Computed values

rev-vdW-DF2//r²SCAN+rVV10 gives the etch step (*O)2SiF2 + Cl(g) → (*O)SiClF2 + *O• (Cl• breaking the Si-O back bond, from the Si side; once the site has reacted with 1 HF) on am-SiO2 with 4.1 F per nm² of surface (site with one Si atom initially bonded to two F (1.56, 1.57 Å) and two O (1.60, 1.60 Å), 1.45 nm² surface cell) (remark: r2SCAN+rVV10 missed its lab check on barriers; one patch of a glass that a learned potential made; one site of one small amorphous model; semilocal DFT tends to lower or remove radicals' barriers; the surface is metastable, as it has a lower form) an E(TS) − E(adsorbed state) of 1.20 eV and an E_a,overall (largest rise from any state to a later one) of 1.23 eV.